Q: What does PBEsol give for the point defect Hg_Al (6-fold site) in Al7 Ca3 Mg2 (#12) (1 in 21)?
A: The substitutional energy is -0.21 eV.

Task: estimate the r2SCAN result for the point defect Sb_Si in Cu2 Ge1 La1 Si1 (#107) (1 in 5).
Answer: substitutional energy -0.04 eV

Q: What does MACE-MPA-0 (machine-learned potential) give for Mn substituting for Mo in TiMoAl4 (I-4m2) (1 in 4)?
A: The substitutional energy is -0.19 eV.

Task: estimate the r2SCAN+SOC result for the point defect Zr_Sc in La1 Sc2 Zn1 (#123) (1 in 16) (remark: doubtful: it includes the strain energy of another functional's geometry).
Answer: substitutional energy 0.30 eV

Task: estimate the r2SCAN result for the point defect S_O (4-fold site) in Cu1 Mg1 O4 V1 (#63) (1 in 16).
Answer: substitutional energy 3.06 eV

Q: What does r2SCAN+rVV10 give for the point defect Se_Ni in hexagonal perovskite BaNiO3 (1 in 6) (remark: doubtful: it includes the strain energy of another functional's geometry)?
A: The substitutional energy is 1.22 eV.

Task: estimate the PBEsol result for the point defect O_N (4-fold site) in Ca3 Li4 N6 Si2 (#12) (1 in 12).
Answer: substitutional energy -0.88 eV

Q: What does optPBE-vdW give for the point defect Sn_Te in stannite-type Cu2ZnSiTe4 (1 in 16) (remark: doubtful: it includes the strain energy of another functional's geometry)?
A: The substitutional energy is 1.37 eV.

Task: estimate the PET-MAD-S 1.6 (machine-learned potential) result for the point defect In_Ge in Ge1 O6 Sn2 Zn1 (#146) (1 in 4).
Answer: substitutional energy -2.69 eV

Q: What does HSE06 give for the point defect Au_Ca in K2NiF4-type Ca2SiO4 (#139) (1 in 10) (remark: doubtful: it includes the strain energy of another functional's geometry)?
A: The substitutional energy is 8.97 eV.

Task: estimate the r2SCAN+D4 result for Al substituting for Zn (site 1 of 3) in ZnSe (R3m) (1 in 12).
Answer: substitutional energy 1.42 eV

Q: What does PET-OMat-S (machine-learned potential) give for the point defect Co_Fe (13-fold site) in Fe2 Si1 (#189) (1 in 18)?
A: The substitutional energy is 0.03 eV.